Q: What does r²SCAN give for CsKOsO4 in I-4, no. 82 (keeping the CsRbOsO4 lattice)?
A: The K0 is 13 GPa.

Q: What does PET-OMAD-S (machine-learned potential) give for Hf3MoC4 in I4/mmm?
A: The K0 is 248 GPa.

Task: estimate the SevenNet-l3i5 (machine-learned potential) result for Rh3Pt2Ni in P3m1, no. 156 (remark: not the ground state).
Answer: K0 242 GPa

Task: estimate the PET-OMat-S (machine-learned potential) result for Pb3CdS4 in Pmm2, no. 25.
Answer: K0 35 GPa